Simulation summary

| compound | symmetry | system | functional | remark | result |
|---|---|---|---|---|---|
| Ta(NMe2)5 adsorbed on α-quartz SiO2(0001) with 9.7 geminal silanols per nm² | - | non-dissociative adsorption, θ = 0.70 nm⁻² | rev-vdW-DF2//r2SCAN+rVV10 | the same calculation in r2SCAN+rVV10 missed its lab check | adsorption energy (negative if bound) -0.60 eV |
| Cu$_{2}$O(100) with 5.6 bridging OH per 100 Å² (model for the native oxide on copper) | - | MoCl5 adsorbed on a full inhibitor layer of butylphosphonic acid (bound by BuPO3H2 + OH* → PC4H10O3* + H2O; 5.6 per nm²), less one molecule per cell,, 1.43 nm² periodic slab model | transition-state theory on optB88-vdW//r2SCAN+rVV10 | not checked against measurements; its electronic state is in doubt; the adsorbed precursor is ionized, so this holds only at about one per cell; the reference layer relaxed to a lower form; with estimated vibrations | E$_{a}$(molecular desorption, 400 °C) in the Arrhenius rate law 1.12 eV; log10 of the rate constant for non-dissociative desorption in s⁻¹ at 250 °C 5.5; log10 of the rate constant for non-dissociative desorption in s⁻¹ at 400 °C 8.0; log10 of the rate constant for non-dissociative desorption in s⁻¹ at 550 °C 9.5 |
| In-Ga-Zn oxide (amorphous, 4:1:1 metal atomic ratio) | - | O atom (neighbours Zn at 1.99 Å (which has 3 O), In at 2.15 Å (6 O), In at 2.17 Å (6 O); 2.88 Å from the defect) at interstitial H (charge -1; as H on metal; nearest metals Zn at 1.6 Å, In at 1.8 Å, In at 3.0 Å, Ga at 3.2 Å and In at 3.2 Å) | HSE06 ΔSCF on r2SCAN geometries | not checked against measurements; a learned potential made the glass; usually not the lowest form at this charge; without the cell's charged background, about 0.2 eV higher per unit of positive charge | O 1s BE shift vs. mean O BE of the defect-free film -0.66 eV |
| clean Mo(110) | - | reaction MoO2Cl2 → MoO2Cl* + Cl* at a full inhibitor layer of butylamine (bound by BuNH2 → C4H10N* + ½ H2; 5.9 per nm²), A = 1.54 nm², P = 10 Pa | transition-state theory on optB88-vdW//r2SCAN+rVV10 | not checked against measurements; from a constrained structure, not a true saddle; the adsorbed precursor is ionized, so this holds only at about one per cell; the inhibitors move aside, over an unknown barrier; the rate leaves out the wait in a deeper state, so may be far too fast; the top may be a constrained point on the way into the layer; with estimated vibrations | log10 of the net rate per site in s⁻¹ at 250 °C, ignoring competing reactions -16.2; log10 of the net rate per site in s⁻¹ at 400 °C, ignoring competing reactions -12.7; log10 of the net rate per site in s⁻¹ at 550 °C, ignoring competing reactions -10.4 |
| tetragonal (P42/nmc) ZrO2 with Mg on 3.12% of the cation sites and compensating vacancies on 1.56% of the O sites | - | clamped to the polar phase's (111) plane at +2% biaxial strain, in its own lowest orientation, one quasi-random Zr31MgO63 cell | r²SCAN | not checked against measurements; the tetragonal cell is distorted, and is tetragonal only on average | ε$_{∞}$ (mean) 4.95 |
| 3C-silicon carbide | - | Cl interstitial, μ$_{i}$ = μ$_{i}$(pure element) for every species | HSE06 | a lower state may be missing; not checked against measurements | formation energy with the Fermi level at midgap 8.19 eV; most stable charge state with the Fermi level at midgap 1 e; formation energy (charge +1, Fermi level at VBM) 7.08 eV; formation energy (charge 0, Fermi level at VBM) 9.22 eV |
| silicon (Si) | - | pair made of substitutional Ga and the Fe interstitial, charge +1, spin 2, about Cs symmetry, nucleus: Si with 3 Si at 2.35 to 2.37 Å, 1 Ga at 2.44 Å and 1 Fe at 2.81 Å, 2.81 Å from the atom with the most spin | PBEsol on HSE06 geometries | - | Voronoi spin population of the atom 0.041 electrons |
| one Al atom on free-standing nanoporous graphene with a F-terminated one-ring pore (6 C atoms removed, 6 rim atoms each bonded to one F) | - | - | HSE06+rVV10 on r2SCAN+rVV10 geometries | not checked against measurements; a trap on the path costs more to leave | energy barrier for passing through the monolayer from the landing site 0.65 eV |
| W(CO)$_{5}$···CH$_{3}$CH$_{2}$I precursor complex on the gas-phase oxidative-addition pathway to W(C$_{2}$H$_{5}$)I(CO)$_{5}$ | - | spin singlet | ωB97X-D3(BJ) | - | S − S(separated reactants) at 298 K and 1 bar -162.0 J/(mol K); q$_{Hirshfeld}$ (first reactant fragment) -0.26 e |
| Pd in place of one Al atom 2.8 Å below the Al-terminated RuAl(100) surface | - | - | RPBE on rescaled rev-vdW-DF2 geometries | the same calculation in rev-vdW-DF2 missed its lab check on pure metals | substitution energy of Pd for Al relative to bulk Pd and bulk Al 2.01 eV; seg. energy (ref. like site at depth 5.8 Å, negative favors this site) -0.26 eV |
| amorphous silicon nitride with 20 at.% incorporated H (SiN:H, simulated as Si$_{44}$N$_{62}$H$_{26}$) | - | reaction Si-H + H2S → Si-SH + H2 of one molecule with one Si-H bond, for the bond with the lowest-lying transition state identified | r2SCAN+rVV10 | barely checked against measurements; the glass is a bond-switching model; probably about 0.2 eV too low, to judge by coupled cluster on molecules | energy barrier relative to the most stable pre-reaction complex at the bond 1.85 eV |
| clean Cu(111) | - | reaction [C4H9S]* + CoCp2 → C5H5* + [C4H9S]Co(C5H5) (CoCp2 = bis(cyclopentadienyl)cobalt) at a full inhibitor layer of butanethiol (bound by BuSH → C4H9S* + ½ H2; 6.1 per nm²), less one molecule per cell,, A = 1.48 nm², P = 10 Pa | transition-state theory on rev-vdW-DF2//r2SCAN+rVV10 | not checked against measurements; a lower path may exist; an inhibitor lifts off the surface, over an unknown barrier; an unconfirmed saddle; the separated products may be too high; with estimated vibrations | log10 of the net rate per site in s⁻¹ at 150 °C, ignoring competing reactions -29.5; log10 of the net rate per site in s⁻¹ at 250 °C, ignoring competing reactions -24.1; log10 of the net rate per site in s⁻¹ at 350 °C, ignoring competing reactions -20.4 |
| OH-terminated amorphous InGaZnO$_{4}$ (6.9 OH nm⁻²) | - | reaction C3H9OSi* + H* → C3H10OSi at a full inhibitor layer of (dimethylamino)trimethylsilane (bound by SiMe3(NMe2) + H* → SiC3H9* + C2H7N; 3.4 per nm²), 1.16 nm² periodic slab model | transition-state theory on ωB97M-V//r2SCAN+rVV10 | r2SCAN+rVV10 missed its lab check on layers' densities and losses; one patch of a glass that a learned potential made; the loss may only thin the layer; the saddle may be that of another motion; the slab has a lower form | log10 of the net rate per site in s⁻¹ at 150 °C, ignoring competing reactions -15.5; log10 of the net rate per site in s⁻¹ at 250 °C, ignoring competing reactions -9.0; log10 of the net rate per site in s⁻¹ at 350 °C, ignoring competing reactions -4.6; log10 of the net rate per site in s⁻¹ at 450 °C, ignoring competing reactions -1.4 |
| Mg at the Al(111)/TiN(111) coincidence interface with Ti-terminated TiN | - | 0.90 nm² of interface per solute atom, surface cell ratio 13:12, relative rotation 16.1°, residual TiN strain -1.7% / -1.7% | GGA-PBEsol | the same calculation in r2SCAN missed its lab check; an idealized interface, with no sites tried inside the TiN; the fracture surfaces are metastable; the conductor would break within itself first | change in ideal work of separation per segregant atom, Rice-Wang thermodynamic model, segregant on the Al fracture surface (negative if embrittling) -0.73 eV |
| copper dialuminide (CuAl$_{2}$) | I4/mcm | isolated 0.99 nm thick (110) slab, 9-atomic-layer slab with two Al-terminated surfaces, each cleaved 1.35 Å above the underlying Al layer, top side carrying an ordered F adlayer of 4.9 × 10¹⁴ atoms/cm² | PBEsol on rescaled r2SCAN geometries | this method missed its lab check on elements' work functions | WF (avg. of top and bottom faces) 4.36 eV |
| ReO$_{3}$(NH$_{2}$)(g) dissociating to ReO$_{3}$(g) and NH$_{2}$(g) | - | - | r2SCAN-D4//ωB97X-D3(BJ) | not checked against measurements | energy required to break the bond at T = 0 K 4.04 eV |
| gas-phase dissociative attachment (e + Al(OAc) → OAc + Al⁻) | - | - | ωB97M-V//ωB97X-D3(BJ) | not checked against measurements | E$_{th}$ (thermochemical, 0 K) 5.19 eV |
| transition state of the gas-phase protolysis InCp + HCOOH → In(HCOO) + CpH | - | on the singlet surface | ωB97X-D3(BJ) | - | imaginary frequency magnitude 1446 cm-1; q$_{Hirshfeld}$ (first reactant fragment) 0.19 e |
| clean Ru(0001) | - | reaction [C5H14NSi]* + HfCp2Cl2 → Cl* + [C5H14NSi]Hf(C5H5)2Cl* (HfCp2Cl2 = dichlorobis(cyclopentadienyl)hafnium) at a full inhibitor layer of (dimethylamino)trimethylsilane (bound by SiMe3(NMe2) → SiC5H14N* + ½ H2; 1.9 per nm²), A = 1.57 nm², P = 10 Pa | transition-state theory on r2SCAN+rVV10 | not checked against measurements; an unconfirmed saddle; the product can fall back, so it assumes a further step that takes 1 s; with estimated vibrations | log10 of the net rate per site in s⁻¹ at 150 °C, ignoring competing reactions -14.1; log10 of the net rate per site in s⁻¹ at 250 °C, ignoring competing reactions -14.1; log10 of the net rate per site in s⁻¹ at 350 °C, ignoring competing reactions -14.2 |
| gas-phase dissociative ionization e⁻ + CuCl(NMe3) → CuCl + NMe3⁺ + 2 e⁻ | - | - | r2SCAN-D4//ωB97X-D3(BJ) | not checked against measurements | E$_{th}$ (thermochemical, 0 K) 9.56 eV |
| nitrogen-on-oxygen substitutional defect in amorphous indium-gallium-zinc oxide (In:Ga:Zn molar ratio of 4:2:3) | - | parent site O, CN = 3: Ga (1.83 Å), Zn (2.03 Å), In (2.18 Å) | HSE06 (relaxed in HSE06) | a learned potential made the glass; not checked against measurements, and a related check on crystals missed; one site in one model | (0/−) defect level below the bottom of the conduction band 0.41 eV; acceptor ionization energy (0/−) 1.80 eV |
| a single Pd adatom on bare α-Al2O3(0001) | - | unreacted with the surface | HSE06+D3(BJ)//r2SCAN+rVV10 | the same calculation in r2SCAN+rVV10 missed its lab check | adsorption energy relative to the isolated gas-phase atom (positive = exothermic) 1.55 eV |
| reaction Ti(CH3CH(CH3)O)2(NH)* → Ti(CH3CH(CH3)O)(NH)* + CH3CH(CH3)O* on N/Ti-terminated TiN(100) | - | - | r2SCAN+rVV10//rev-vdW-DF2 | this method puts whole depositions too far uphill | Δ$_{r}$E for separately adsorbed species 1.12 eV |
| LaF$_{3}$(0001) | - | reaction La* + F* + SiH4(g) → LaH* + SiH3F(g) at a top La atom (originally bonded to 9 F), in-plane supercell area: 1.33 nm2 | HSE06-D3(BJ)//r2SCAN+rVV10 | not checked against measurements | energy of reaction for ligand uptake 1.01 eV |